{"compound": "bare bixbyite Y2O3(111)", "system": "surface Y atom (bonded to 5 O, and to Cl of the adsorbate; 1.1 Å below the adsorbate-free surface's top heavy atom) beside reacted MoO2Cl2 (split into ClMoO2 (on O and Y) and Cl (on Y)), coverage 0.52 per nm²", "method": "PBEsol ΔSCF on r2SCAN+rVV10 geometries", "remark": "its lab check passed, but had no case like this; its calibration, in a metal, may not carry over; other products may be lower; less sure for a transition metal in a compound", "core-level Y 3d5/2 binding energy (from the vacuum level of the adsorbate-free surface, calibrated to one measured line) [eV]": 161.37}